DFT results

trigonal Sr2SnSe3 in P-3m1 by HSE06 hybrid DFT → theoretical VBM–CBM gap 1.93 eV
tetragonal Zr2NbAuN in P4/mmm by DFT (PBEsol) → mean atomic volume 16.4 Å^3/atom
cubic Pt6AuSb in Fm-3m by r2SCAN meta-GGA (remark: without LO-TO splitting) → maximum zone-center phonon frequency (no LO-TO splitting) 177 cm⁻¹
tetragonal Hf5Ni3 in P4/mmm by HSE06 hybrid DFT (remark: without LO-TO splitting) → maximum zone-center phonon frequency (no LO-TO splitting) 162 cm⁻¹
rhombohedral Ba2BiNbO6 in R-3, ε_biax = +2% in the (0001) plane by DFT (PBEsol) → mean atomic volume 15.8 Å^3/atom
tetragonal TaIrRhZn in I-4m2, uniaxially strained by +0.75% along [001] by LAK → density of states within about 0.2 eV of the Fermi energy 0.271 states/eV per atom, mean Fermi speed 7.477 10⁵ m/s, energy relative to the unstrained structure 0.508 meV atom⁻¹, uniaxial normal stress (compression negative) 1.369 GPa
rhombohedral BeMg3S2Te2 in R3m by r2SCAN meta-GGA → mass per unit volume 3.292 g/cm^3, ⟨dNN⟩ 2.411 Å, a 4.140 Å, c-axis lattice parameter 40.91 Å, average of the 4 shortest interatomic distances from the Mg site 2.591 Å
trigonal LuZr3In2 in P-3m1 by DFT (PBEsol) → density of states within about 0.2 eV of the Fermi energy 0.996 states/eV per atom, Hill shear modulus 45.86 GPa, Hill-averaged Young's modulus 118.3 GPa, C11 167.3 GPa, C12 90.10 GPa, C13 41.43 GPa